Simulation summary

[GGA-PBE] rhombohedral TaTe2 [R-3m, no. 166], free-standing 2D crystal, 3 layers thick: vacuum work function = 4.36 eV
[GGA-PBEsol] TaNb3, (110) film, about 12 Å thick, with Au for the outermost Nb: vacuum work function = 4.73 eV
[GGA-PBEsol] cubic NbO(110) [Pm-3m, no. 221], 4.0 Å thin film: vacuum work function = 3.19 eV
[GGA-PBEsol] InSn, (010) film, about 10 Å thick ({110} on the underlying cubic axes), with Cd for the outermost In: vacuum work function = 4.08 eV
[LDA] orthorhombic WMoTe4 [Pmn21, no. 31], free-standing 2D crystal, 2 layers thick: vacuum work function = 4.78 eV
[LDA] MoSn2 [P6222], (0001) surface, 7.4 Å film: vacuum work function = 4.45 eV
[r²SCAN] α-ZrSi [Pnma], (001) surface, 10.6 Å film: vacuum work function = 3.88 eV
[optB88-vdW] MoReS4 [Cm], sheet, 1 layer: vacuum work function = 4.76 eV
[GGA-PBEsol] rhombohedral Ce2NAs(11-20) [R-3m, no. 166], 7.5 Å thin film: vacuum work function = 2.79 eV
[PW91] B2 YCu(110), 14.5 Å thin film: vacuum work function = 2.65 eV
[GGA-PBE] PdAu, (11-20)-oriented slab, roughly 7 Å in thickness, corresponding to a {110} face of the cubic parent: vacuum work function = 4.90 eV
[GGA-PBEsol] alpha-CaGe2(10-10), 6.9 Å thin film: vacuum work function = 4.41 eV
[GGA-PBEsol] cubic LuReNiAl(110) [F-43m, no. 216], 4.4 Å thin film: vacuum work function = 3.13 eV
[GGA-PBE] TiSi [Cmmm], (010) surface, 8.3 Å film: vacuum work function = 3.30 eV
[GGA-PBE] orthorhombic HfZrTiN3(010) [Imm2, no. 44], 4.5 Å thin film: vacuum work function = 2.63 eV
[GGA-PBE] WC-type WN(11-20), 4.3 Å thin film: vacuum work function = 4.40 eV [experimental value: WN (phase not stated): work function = 5 eV]
[rSCAN] NiCo2SiGe [P3m1], (11-20) surface, 3.8 Å film: vacuum work function = 4.83 eV
[r²SCAN] cubic TaRu3(111) [Pm-3m, no. 221], 4.5 Å thin film: vacuum work function = 4.70 eV
[r²SCAN+rVV10] tetragonal IrPd2NiGe2(001) [P-4m2, no. 115], 12.7 Å thin film: vacuum work function = 4.78 eV
[revPBE] face-centered cubic Ru(111), 19.8 Å thin film: vacuum work function = 4.79 eV [experimental value: Ru (hexagonal close packed, P63/mmc): work function = 4.71 eV]
[PW91] Ag, (111)-oriented slab, ~12 Å thick, outermost Ag replaced by Al: vacuum work function = 4.02 eV
[GGA-PBEsol] AlCu, (100)-oriented slab, ~9 Å thick, outermost Al replaced by Ni: vacuum work function = 4.57 eV
[rev-vdW-DF2] trigonal CrPCl [P3m1, no. 156], free-standing 2D crystal, 2 layers thick (remark: doubtful): vacuum work function = 6.36 eV
[LDA] SrPtAs [P63/mmc], (11-20) surface, 8.6 Å film: vacuum work function = 3.93 eV
[LDA] C11b Hf2Cu(110), 4.4 Å thin film: vacuum work function = 4.24 eV
[LDA] trigonal Ge2SiC(11-20) [P3m1, no. 156], 3.5 Å thin film: vacuum work function = 4.56 eV
[r²SCAN+D3(BJ)-ATM] GeSSe, Ta_Ge (next to 2 S and 4 Se) in a sheet, 1 of 16 replaced: vacuum work function = 5.74 eV
[GGA-PBE] tetragonal TiMoN(110) [I41md, no. 109], 4.4 Å thin film: vacuum work function = 3.63 eV
[GGA-PBE] HfGeSe3S, free-standing 2D crystal: vacuum work function = 5.96 eV
[GGA-PBE] fcc Cu(001), 8.9 Å thin film: vacuum work function = 4.51 eV [experimental value: work function = 4.6 eV (single crystal, (001) face)]
[PW91] rhombohedral PtTe(10-11) [R-3m, no. 166], 6.8 Å thin film: vacuum work function = 4.24 eV
[GGA-PBE] Mg, (10-11)-oriented slab, ~11 Å thick, outermost Mg replaced by Zn: vacuum work function = 3.75 eV